DFT results

Formula	Symmetry	System	Method	Remark	Result
AuZnAs	F-43m	-	SCAN+rVV10	-	density of states within about 0.4 eV of the Fermi energy 0.290 states/eV per atom
PdPtNi2Si4	P1	P1 order with 67% unlike pairs	optB88-vdW	-	density of states within about 0.4 eV of the Fermi energy 0.310 states/eV per atom
ordered Ti₀.₅Zr₀.₅Se₁.₇₅Te₀.₂₅	Pm	-	rev-vdW-DF2	-	density of states within about 0.4 eV of the Fermi energy 0.315 states/eV per atom
Pt₃Ni₄	Immm	no spin	DFT-r2SCAN	-	density of states within about 0.4 eV of the Fermi energy 1.774 states/eV per atom; relative energy E_rel (FM-initialized state taken as zero) 129.3 meV per Ni atom
CoPtSe4	P2/c	-	rVV10	-	density of states within about 0.4 eV of the Fermi energy 0.484 states/eV per atom; energy relative to the ordered P2/m structure -1.359 meV/atom
Ti₂Co₄CuRh	P4/mmm	at 2.5 GPa	DFT-PBEsol	-	density of states within about 0.4 eV of the Fermi energy 1.028 states/eV per atom; spin polarization P close to the Fermi level -19.22 %; largest local spin magnetic moment μ_spin 0.627 Bohr magnetons
Zr₆CN₅	C2/m	+1% uniaxial strain along [010]	vdW-DF2	-	density of states within about 0.4 eV of the Fermi energy 0.321 states/eV per atom; strain-induced change in total energy 1.328 meV/atom; applied uniaxial stress (σ > 0 for tension) 3.156 GPa
Cu₂HgPbS₃Se	Cc	-	vdW-DF2	-	density of states within about 0.4 eV of the Fermi energy 0.426 states/eV per atom
Y3Ni4Pb4	Immm	on the lattice of Y3Ni4Ge4	DFT (LDA)	-	density of states within about 0.4 eV of the Fermi energy 0.566 states/eV per atom
Mg₃InHf₄Co₆	Pm	-	HISS	doubtful: the average over energy may be far from the value at the Fermi level itself, and can even change the other way	density of states within about 0.4 eV of the Fermi energy 0.594 states/eV per atom
Sc₆Ru₄FeCo	P4/mmm	-	DFT-HSE06	-	density of states within about 0.4 eV of the Fermi energy 0.416 states/eV per atom; spin polarization P close to the Fermi level -14.16 %; largest local spin magnetic moment μ_spin 3.070 Bohr magnetons
TiNb11	Immm	-	DFT-r2SCAN	-	density of states within about 0.4 eV of the Fermi energy 1.395 states/eV per atom
NbW₂Mo₈	C2/m	-0.8% biaxial strain in the (010) plane	r2SCAN+SOC	-	density of states within about 0.4 eV of the Fermi energy 0.501 states/eV per atom
MgZr₂Pt₉	P4/mmm	-1% biaxial strain in the (110) plane	r2SCAN+D3(BJ)+SOC	-	density of states within about 0.4 eV of the Fermi energy 0.505 states/eV per atom
Pd₂Sn	Cmc2₁	-	DFT-HSE06	-	density of states within about 0.4 eV of the Fermi energy 0.327 states/eV per atom
Ti₂SnPtS₈	P2/m	-0.5% biaxial strain in the (001) plane	GFN1-xTB (tight binding)	doubtful: it relaxed to a cell whose proportions differ from the given one's by over 8%	density of states within about 0.4 eV of the Fermi energy 0.571 states/eV per atom; strain-induced change in total energy 0.240 meV/atom; average in-plane stress (tensile positive) -0.629 GPa